First-principles data

r2SCAN on r2SCAN+rVV10 geometries run on aminated (001) surface of monoclinic HfO2 with 3.8 bridging NH2 and 3.8 bridging OH groups per nm², intact adsorbed hexafluoroacetylacetone (enol), adsorbate coverage of 0.95 per nm² (remark: the surface is metastable, as it has a lower form; at best metastable, as a reacted form is lower; a bond of the surface opens) finished: ΔVL on adsorption with respect to the adsorbate-free substrate = 1.13 eV
ωB97M-V//ωB97X-D3(BJ) run on gaseous CoO(CH2CHCH2)(CO)2 (remark: the singlet is spin-contaminated, so the true gap may be twice this; a species has a lower, rearranged form) finished: E(singlet) − E(triplet) = 25.2 kJ/mol
DFT (r2SCAN) run on tetragonal polymorph of HfO2 (P42/nmc) with 6.25% of its cation sites taken by Si and 6.25% by Sn, unstressed, disorder represented by a single Hf28Si2Sn2O64 quasirandom cell (remark: the same calculation in r2SCAN+rVV10 missed its lab check; the tetragonal cell is distorted, and is tetragonal only on average; functionals disagree widely) finished: ε_r^S (static, mean) = 22.4, lowest principal low-frequency permittivity at constant strain, electronic plus ionic = 16.0, median principal value of the static relative permittivity tensor, constant strain = 24.6, highest principal static k value at fixed strain = 26.6
hybrid DFT (HSE06) run on interstitial H near the interface of HfO2/SiO2 on Si0.75Ge0.25(001) strained to Si, 0.6 Å into the Si0.75Ge0.25 from interface 1, the upper (001) face of Si0.75Ge0.25 against SiO2, bonded to 2 Si at charge +1, bonded to 1 Si at charge -1 (remark: one site in one model; its rebonding leaves an atom further out short of a bond; this method missed its lab check) finished: (+1/-1) charge transition level above the VBM of Si0.75Ge0.25 = 0.50 eV, (+1/-1) charge transition level below the CBM of Si0.75Ge0.25 = 0.42 eV, Fermi level above the amorphous SiO2 VBM at which charge states +1 and -1 have equal formation energy = 4.71 eV, CTL (+1/-1) depth below the a-SiO2 CBM = 2.76 eV, Fermi level above the amorphous HfO2 VBM at which charge states +1 and -1 have equal formation energy = 3.95 eV, CTL (+1/-1) depth below the a-HfO2 CBM = 1.60 eV
DFT (PBEsol) run on bare Mo(110), band of the C-H stretch of CH3 bonded to three Mo (the lower in wavenumber of 2 such; one mode per cell) at the reacting site after the step Pt(MeCp)Me3 → Pt(MeCp)Me2* + Me*, 1.1 nm² cell (remark: such values missed their lab check in r2SCAN+rVV10; other bonds also changed, which the equation doesn't show; the product may have lower forms) finished: ν̃_harm = 2551 cm⁻¹
HSE06 + one-dimensional multiphonon theory run on BN (space group F-43m), N on B's site, net spin 1 μB at charge -1 and 0 μB at charge -2, in a metastable form at charge -1 (remark: such values missed their lab check badly, and real capture can be far faster) finished: direct multiphonon electron capture cross-section at 300 K, charge state -1 = 7.6e-19 cm², direct multiphonon electron capture cross-section at 150 K, charge state -1 = 1.2e-19 cm², direct multiphonon electron capture cross-section at 450 K, charge state -1 = 1.7e-18 cm², nonradiative electron capture coefficient at 300 K, direct multiphonon emission, for a center initially in charge state -1 = 1.4e-11 cm³/s, E_a of the electron capture cross section around 300 K, defect initially in charge state -1 = 0.06 eV
r2SCAN with a full core hole run on In-Zn-O in the amorphous phase (In:Zn at. ratio 1:3), O atom (of a hydroxyl; neighbours Zn at 2.04 Å (which has 4 O), Zn at 2.07 Å (4 O), In at 2.31 Å (6 O); H at 1.005 Å; 1.01 Å from the defect) at interstitial H (charge +1; as a hydroxyl; nearest metals Zn at 2.2 Å, Zn at 2.5 Å, In at 2.7 Å, In at 2.8 Å and Zn at 2.8 Å), 1 eV line broadening, absolute energy scale set by the measured peak of ZnO (remark: not checked against measurements; a learned potential made the glass) finished: height of the only peak in the O K-edge absorption cross-section = 1.21 Mb
r2SCAN+rVV10 run on clean ZnO(10-10) (wurtzite), reaction Zr(NMe2)4 → Zr(NMe2)3* + NMe2* (dissociative adsorption), surface supercell of 1.34 nm² finished: change in zero-point energy on adsorption, before reaction = -0.03 eV, ΔE_ZPE of the product state, referenced to the separated reactants = -0.03 eV